Calculated properties

Task: estimate the r²SCAN result for the (10-17) surface of Zr3Co8Al (No. 160).
Answer: surface formation energy 2.3 J/m2

Q: What does r²SCAN give for YPt2B (No. 180)?
A: The incompressibility is 171 GPa.

Q: What does r²SCAN give for PrCuGe (No. 194) (remark: 4f moments left out)?
A: The magnetic moment is 0.0 Bohr magnetons per atom.

Q: What does HSE06 give for Ba4FePaO8 (No. 65)?
A: The calculated Eg^dir is 3.45 eV.

Q: What does HSE06 give for scheelite-type hafnium germanate?
A: The calculated VBM–CBM gap is 6.2 eV.

Task: estimate the r²SCAN result for Sc4NiAg3 (No. 123).
Answer: volume per atom 19 Å³/atom

Q: What does r2SCANh give for CrSn7O16 (No. 148)?
A: The volume per atom is 11 Å³/atom.

In the lab, Ti7O13 (P-1) shows a formation enthalpy of -6178 kJ/mol (298 K).
Task: estimate the r²SCAN result for Magnéli phase Ti7O13.
Answer: heat of formation -3.3 eV atom⁻¹

Task: estimate the r2SCAN, with faces that a learned potential relaxed and DFT didn't result for MgFeGaO4 (P4122).
Answer: formation energy of a 5 nm nanoparticle from MLIP-relaxed slabs (no DFT relaxation) -2.066 eV atom⁻¹

Task: estimate the r2SCAN+rVV10 result for Tb3GaTe2 (No. 71).
Answer: volume per atom 28 Å³/atom

When ScAl3 (Pm-3m) is measured, the density is 3.032 g/cm³ (X-ray density).
Q: What does LDA give for L12 scandium trialuminide?
A: The ρ is 3.19 g/cm3, the decomposition energy ΔEd (compound minus competing phases) is -112 meV atom⁻¹ and the density of states at the Fermi level is 0.31 per eV per atom.

Task: estimate the an optimally tuned hybrid (PBE-based, with a spin-orbit correction) result for chalcopyrite MgSnAs2 (No. 122).
Answer: calculated difference between the minimum direct gap and the fundamental gap with the optimally tuned hybrid functional 0.00 eV

Task: estimate the r²SCAN result for a neutral missing O atom in BaGeSi3O9 (No. 188).
Answer: change in net spin moment caused by a single vacancy 0.00 μB

Q: What does r²SCAN give for ThCo3Si2 (P6/mmm) (remark: the magnetic order is undecided)?
A: The highest magnetic moment on any atom is 0.39 μB, the volume magnetization μ0M is 0.00 T, the Fermi-level spin polarization magnitude is 0.00 % and the energetic preference for ferromagnetism over the lowest-lying alternative ordering is -2 meV per magnetic atom.

Q: What does G₀W₀@r2SCAN (with r2SCAN's spin-orbit coupling added) give for As16S17 (No. 1)?
A: The calculated Eg^dir (G0W0+SOC) is 3.08 eV and the lowest direct bandgap relative to the fundamental bandgap (one-shot GW with spin-orbit interaction) is 0.00 eV.

Q: What does GGA-PBEsol give for Y3ZnN (No. 221)?
A: The magnetic moment is 0.0 Bohr magnetons per atom.

Task: estimate the r²SCAN result for the (0001) surface of Er5Ge3N (No. 193).
Answer: surface formation energy 1.4 J/m2

Task: estimate the r²SCAN result for the (11-23) surface of ScAuGe (No. 186).
Answer: surface formation energy 1.4 J/m2

Task: estimate the the study of a defect (r2SCAN, against HSE06's band edges) result for interstitial O in Y3IrO6 (R-3).
Answer: defect formation energy E_f (EF at midgap, most favorable chemical potentials) -0.25 eV and formation energy of the interstitial with the Fermi level at midgap, referenced to the pure element -1.74 eV

Task: estimate the r²SCAN result for PdGeTe (Pca21).
Answer: modulus of elasticity in shear 46 GPa and Young modulus 118 GPa

Q: What does r²SCAN give for the (100) surface of Cu3FeSe4 (No. 215)?
A: The surface formation energy is 0.5 J/m2.

Q: What does r2SCAN+rVV10 give for Pt3Sb4Te2 (No. 157)?
A: The incompressibility is 62 GPa.

Task: estimate the r²SCAN result for delafossite platinum cobalt oxide.
Answer: volume per atom 10 Å³/atom

Task: estimate the r²SCAN result for the (0001) surface of Bi4CdSe7 (No. 164).
Answer: r2SCAN energy change on adsorption of H2 without dissociation -0.05 eV

Q: What does r²SCAN give for the (10-10) surface of Gd2Ni3Si (No. 194)?
A: The r²SCAN ΔE_ads(H) is -1.11 eV, the ΔE_CH3* (r2SCAN) is -0.25 eV and the E_ads(H) − E_ads(CH3) (r²SCAN) is -0.87 eV.

Task: estimate the HSE06 result for NdMoBO6 (No. 14) (remark: 4f levels left out).
Answer: calculated VBM–CBM gap 5.0 eV

Task: estimate the r²SCAN result for Sr2AlO4 (I4/mmm) (remark: with most of the surface rearranged).
Answer: Wulff shape elongation 1, flatness of the equilibrium crystal habit 1.28, area fraction of the dominant facet family in the Wulff shape 35 %, mean specific surface energy of the Wulff polyhedron 0.878 J/m2, formation energy at a particle size of 5 nm -2.821 eV atom⁻¹ and sphericity (Wulff construction) 0.91

Q: What does the study of a defect (r2SCAN, against HSE06's band edges) give for interstitial Ni in CeNBr (P4/nmm)?
A: The defect formation energy E_f (EF at midgap, most favorable chemical potentials) is 0.87 eV and the formation energy of the interstitial with the Fermi level at midgap, referenced to the pure element is 0.87 eV.

Q: What does r²SCAN give for TiVGaN (P-3m1)?
A: The Wulff shape elongation is 1.47, the flatness of the equilibrium crystal habit is 1, the area fraction of the dominant facet family in the Wulff shape is 50 %, the mean specific surface energy of the Wulff polyhedron is 1.94 J/m2, the formation energy at a particle size of 5 nm is -0.897 eV atom⁻¹ and the sphericity (Wulff construction) is 0.92.

Q: What does r²SCAN give for Nb5Ge4 (No. 62)?
A: The volume per atom is 17 Å³/atom.

Task: estimate the r²SCAN result for Sc3RhC4 (No. 12).
Answer: E_surf for the lowest-energy termination of the most easily formed face 1.56 J/m2 and Φ (lowest-energy face, lowest-energy termination) 3.54 eV

Task: estimate the B3LYP result for Ba7CaW8O32 (No. 82).
Answer: magnetic moment 0.0 Bohr magnetons per atom